Computed values

Q: What does DFT (PBEsol) give for AlB2-type vanadium diboride (space group #191) (10 GPa)?
A: The elastic constant C13 is 163.7 GPa, the elastic constant C33 is 568.0 GPa, the elastic constant C44 is 271.6 GPa, the Poisson's ratio (Hill average) is 0.176, the longitudinal speed of sound in a polycrystal is 11.46 km/s and the transverse speed of sound in a polycrystal is 7.182 km/s.

Task: estimate the AM05 result for InAlPAs (space group #156) ((0001)-plane biaxial strain: +1.5%).
Answer: calculated band gap 1.12 eV